DFT results

We ran r²SCAN on Ca2CuIn8 in P4/mmm and found that its formation energy is -0.32 eV atom⁻¹. When tetragonal Pd₂ScZn in I4/mmm, No. 139 is calculated with r²SCAN (remark: metallic, and in good metals electrons carry most of the heat), the ratio of bulk modulus to shear modulus is 2.68, the longitudinal wave speed cL is 4.93 km/s, the S-wave velocity VS is 2.46 km/s, the mean sound speed is 2.76 km/s, the Debye temp. is 329 K and the minimum lattice contribution to the thermal conductivity is 0.88 W/mK. When trigonal F₆NaRuTl in P312, No. 149 is calculated with r²SCAN, the net magnetic moment μ is 0.22 μ_B/atom. When orthorhombic Cd₂LaPd in Cmcm, No. 63 is calculated with r²SCAN, the avg. Im ε_inter for λ from 800 to 2500 nm is 28. We ran r²SCAN on orthorhombic Ni₆P₃Zn in Cmc2₁, No. 36 and found that its average Bader volume per Ni atom is 10.8 Å3, its average Bader volume per Zn atom is 12.6 Å3 and its average Bader volume per P atom is 13.5 Å3. We ran r²SCAN on rhombohedral CoSe₆Ti₃ in R3̄, No. 148 and found that its (ρλ)_max (worst transport axis) is 112 ×10⁻¹⁶ Ω m². When triclinic C₁₂H₁₂Cl₄N₂Pd in P1̄, No. 2 is calculated with r2SCAN+rVV10, the C 2p orbital occupancy per atom is 2.6, the VBM-referenced center of mass of the occupied C 2p partial DOS is -5.41 eV, the Cl 3p orbital occupancy per atom is 5.5 and the VBM-referenced center of mass of the occupied Cl 3p partial DOS is -2.05 eV. We ran r²SCAN on La2MnPt4Sb3 in P-4m2 and found that its net magnetic moment μ is 0.00 μ_B/atom.